| compound | system | method | remark | Bader charge of Ir (ground state) [e] | Bader charge of Ir (with the core hole, counting its charge) [e] |
|---|---|---|---|---|---|
| clean Ir(111) | surface Ir atom (bonded to 9 Ir, and to Si of the adsorbate; 0.1 Å above the adsorbate-free surface's top heavy atom) beside reacted SiH3 (split into SiH (on Ir) and 2 × H (on Ir)), adsorbate coverage of 0.98 per nm² | r2SCAN on r2SCAN+rVV10 geometries | other products may be lower | -0.52 | -0.62 |